First-principles data

[r2SCAN+U] monoclinic FeCoLa2Sr2O8 in Pm, monoclinic: mass density = 6.18 g/cm3, energy above the convex hull of competing phases = 20 meV atom⁻¹
[r2SCAN] L12 Pt3Sc: shear modulus of elasticity = 97 GPa, elastic modulus = 254 GPa